First-principles data

pair of neutral Rb and Mo atoms in vacuum, lowest electronic state found, classical scattering, repulsive part of the potential, Rb projectile on a stationary Mo target, lab-frame energy by scalar-relativistic r²SCAN (remark: not checked against measurements) => elastic stopping cross section at 189 eV 462 eV Å², elastic stopping cross section at 567 eV 868 eV Å², elastic stopping cross section at 1891 eV 1550 eV Å², elastic stopping cross section at 5672 eV 2410 eV Å²
an isolated pair of neutral Sr and Mo atoms, lowest electronic state found, classical scattering by the repulsive part of the potential, Mo striking Sr at rest, by laboratory energy by scalar-relativistic r²SCAN (remark: not checked against measurements) => elastic stopping cross section at 210 eV 502 eV Å², elastic stopping cross section at 629 eV 962 eV Å², elastic stopping cross section at 2095 eV 1750 eV Å², elastic stopping cross section at 6285 eV 2720 eV Å²